Simulation summary

r²SCAN gives the CaMg₈(411) surface [I4/mmm, #139] a surface energy of 0.69 J/m2. r²SCAN predicts that the Ag₂CdSiSe₂S₂(10-1) surface [Pc, #7] has a surface energy of 0.36 J/m2. r²SCAN predicts that the Zr₄Al₂S(20-1) surface [C2/m, #12] has a surface energy of 1.56 J/m2. r²SCAN+rVV10 predicts that the AlI₂Cl₅(110) surface [Pmn2₁, #31] has a surface energy of 0.10 J/m2. r²SCAN gives the Ta₄C₃(101) surface [C2/m, #12] a surface energy of 2.30 J/m2. r²SCAN predicts that the PtVO₄(310) surface [I4₁md, #109] has a surface energy of 1.02 J/m2. r²SCAN predicts that the (332) facet of Co₂B (dicobalt boride) [I4/mcm, #140] has a surface energy of 2.77 J/m2. r²SCAN+rVV10 gives the Sb₃Te₂(01-18) surface [R-3m, #166] a surface energy of 0.40 J/m2.